First-principles data

Formula & Space group & System & Theory & Result \\
\hline
InAl$_{2}$Sb$_{3}$ & P3m1, trigonal & (11-20) facet, 8.9 Å film & r²SCAN & specific surface energy 0.54 J m-2 \\
Pt$_{3}$IrSi$_{4}$ & Cm, monoclinic & - & GGA-PBEsol & atomic volume 14.6 Å^3/atom \\
CoAl & C2/m, monoclinic & neutral Al-site vacancy (VAl), 36-atom cell, Al-rich & MACE-MPA-0 (machine-learned potential) & formation energy 2.80 eV \\
LiAlO$_{2}$ & P4$_{1}$2$_{1}$2, tetragonal & (001) facet, 9.4 Å film & HSE06@PBE & computed energy band gap 5.52 eV \\